Computed values

formula  space group  case  method  remark  result
Hf2 Mo1  P4/mmm  -  GGA-PBEsol  -  average DOS within approximately ±0.2 eV of the Fermi level 1.478 states/eV per atom; intraband plasma frequency ω_p (isotropic average) 5.047 eV; basal-plane Drude plasma energy ħω_p 5.625 eV; c-axis Drude plasma frequency 3.625 eV; direction-averaged resistivity scaling figure of merit (ρ_0λ) 7.475 10⁻¹⁶ Ω m²; in-plane ρ_0 × λ (⊥ c) 5.906 10⁻¹⁶ Ω m²
Cu1 In2 Sn1 Sr1  I4mm  -  DFT-LDA  -  average DOS within approximately ±0.2 eV of the Fermi level 0.266 states/eV per atom
Zn₂SnO₄ (zinc orthostannate)  I4̄2m  -  DD-r2SCANH  -  theoretical minimum direct band gap 3.761 eV
YAl₂ (yttrium dialuminide)  P6/mmm  -1% biaxial strain in the (0001) plane  TPSS  doubtful  energy relative to the unstrained structure 2.267 meV/atom
Hf1 Ir4 Ti3 Y2  C222  -  r²SCAN  without LO-TO splitting  maximum zone-center phonon frequency (no LO-TO splitting) 321 cm^-1
half-Heusler TiCoAs  F-43m  -  HSE  -  theoretical minimum direct band gap 2.691 eV
Hf2 Ir1 Ru3 Y2  I4mm  -  HSEsol  -  average DOS within approximately ±0.4 eV of the Fermi level 0.212 states/eV per atom; mixing energy relative to YHfIr₂ and YHfRu₂ in the P4/mmm structure -46.32 meV/atom
Al1 Pd1 Rh1 Zn1  P4mm  -  GGA-PBEsol  -  average DOS within approximately ±0.2 eV of the Fermi level 0.304 states/eV per atom; average Fermi velocity 5.946 10⁵ m/s; isotropic shear modulus μ (Hill approximation) 66.99 GPa; Hill Young's modulus E_H 179.5 GPa; elastic stiffness constant C11 233.4 GPa; elastic stiffness constant C12 170.1 GPa
RbScTe2  P63/mmc  -  GGA-PBEsol  -  min. optical phonon freq. at Γ (imag. as negative) 32.33 cm^-1
Zn2CuAl3  P-3m1  -  GGA-PBEsol  -  average DOS within approximately ±0.2 eV of the Fermi level 0.380 states/eV per atom
Be1 Bi4 Cd1 Si2  I4̄  -  DFT-LDA  -  average DOS within approximately ±0.2 eV of the Fermi level 0.059 states/eV per atom
Y2Co2RhGe  C2/m  -  r²SCAN  -  V/N 16 Å3/atom